First-principles data

Calculations on Li3BN2 [P42/mnm] with r2SCAN yield a magnetic moment per atom of 0.00 μB per atom.
Calculations on Sr2FeWO6 [P21/c] with HSE06 yield a magnetic moment per atom of 0.00 μB per atom.
With r2SCAN, we obtain for the indium vanadium oxide InV2O5 [Cmcm] (remark: the magnetic order is undecided) a magnetic moment per atom of 0.38 μB per atom.
Calculations on Li4AlZrSi2O8(PO4) [Cc] with r2SCAN yield a magnetic moment per atom of 0.00 μB per atom.
Calculations on Rb3BiSe3 [P213] with r²SCANh yield a magnetic moment per atom of 0.00 μB per atom.
With r2SCAN, we obtain for the V-Au compound VAu5 [C2/m] a magnetic moment per atom of 0.00 μB per atom.
Calculations on the barium lanthanum platinum oxide BaLa2PtO5 [P4/mbm] with r2SCAN yield a magnetic moment per atom of 0.00 μB per atom.
With r2SCAN, we obtain for the zirconium mercury nitride Zr2HgN [P63/mmc] a magnetic moment per atom of 0.00 μB per atom.
Calculations on the lead zirconium tungsten oxide Pb15Zr16WO48 [P1] with r2SCAN yield a magnetic moment per atom of 0.03 μB per atom.
With r²SCAN+rVV10, we obtain for the barium bismuth oxide Ba3BiO [Pm-3m] a magnetic moment per atom of 0.00 μB per atom.
With HSE06, we obtain for the yttrium indium selenide YInSe3 [R3m] a magnetic moment per atom of 0.00 μB per atom.
With r²SCAN+rVV10, we obtain for the indium niobium selenide In7NbSe20 [P1] a magnetic moment per atom of 0.00 μB per atom.
With r2SCAN, we obtain for the cerium molybdenum oxide CeMoO4 [C2/c] a magnetic moment per atom of 0.33 μB per atom.
Calculations on the scandium iron carbide ScFeC2 [P4/nmm] with r2SCAN yield a magnetic moment per atom of 0.00 μB per atom.
With r2SCAN, we obtain for the Sc-Mg-Al compound Sc16MgAl47 [I4/mmm] a magnetic moment per atom of 0.00 μB per atom.
Calculations on the scandium indium telluride ScInTe3 [R3m] with r2SCAN yield a magnetic moment per atom of 0.00 μB per atom.